Computed values

CdHgTe₂ [No. 156], uniaxial [112̄0] strain of -2% by PET-OMAD-S (machine-learned potential) -> lowest zone-center optical phonon frequency (negative if imaginary) 19.77 cm⁻¹
L10 AuCu, -2% isotropic strain within the (001) plane by PET-OMat-S (machine-learned potential) -> lowest zone-center optical phonon frequency (negative if imaginary) 139.1 cm⁻¹
Co₂PtPdSi₄ [No. 6] by PET-OMat-S (machine-learned potential) -> lowest zone-center optical phonon frequency (negative if imaginary) 95.84 cm⁻¹
Al₂SeS, nanosheet, ε_biax = +2% in plane by GGA-PBE -> lowest zone-center optical phonon frequency (negative if imaginary) 74.01 cm⁻¹
HfZr₃Se₈ [No. 164] by r2SCAN+rVV10 -> lowest zone-center optical phonon frequency (negative if imaginary) 59.74 cm⁻¹
In₂SbBr [No. 8] by PBE+D3(BJ) -> lowest zone-center optical phonon frequency (negative if imaginary) 22.32 cm⁻¹
InGa₄P₅ [No. 82] by GGA-PBEsol -> lowest zone-center optical phonon frequency (negative if imaginary) 94.82 cm⁻¹
AgAl [No. 59], -1.2% isotropic strain within the (010) plane by EAM (force field) (remark: doubtful: it relaxed to a cell whose proportions differ from the given one's by over 8%) -> lowest zone-center optical phonon frequency (negative if imaginary) 88.07 cm⁻¹
Ag₂PbSbI [No. 156] by rev-vdW-DF2 -> lowest zone-center optical phonon frequency (negative if imaginary) 22.26 cm⁻¹
MgCdSSe [No. 160], uniaxially strained by +2.4% along [0001], zero transverse strain by GGA-PBEsol -> lowest zone-center optical phonon frequency (negative if imaginary) 48.91 cm⁻¹
cubic perovskite SrTiO₃, uniaxially strained by +2% along [110], zero transverse strain by PET-MAD-S 1.6 (machine-learned potential) -> lowest zone-center optical phonon frequency (negative if imaginary) -150.8 cm⁻¹
In₄TeSeS₂, nanosheet by r2SCAN+D4 -> lowest zone-center optical phonon frequency (negative if imaginary) 38.78 cm⁻¹
PtOTe [No. 156] by rVV10 -> lowest zone-center optical phonon frequency (negative if imaginary) 95.32 cm⁻¹
Na₂AgInP₂ [No. 115] by PET-OMAD-S (machine-learned potential) -> lowest zone-center optical phonon frequency (negative if imaginary) 51.99 cm⁻¹
L10 TiGa by SCAN -> lowest zone-center optical phonon frequency (negative if imaginary) 176.8 cm⁻¹
Co2ZrSi6 [I4/mmm] by SevenNet-0 (machine-learned potential) -> lowest zone-center optical phonon frequency (negative if imaginary) 87.66 cm⁻¹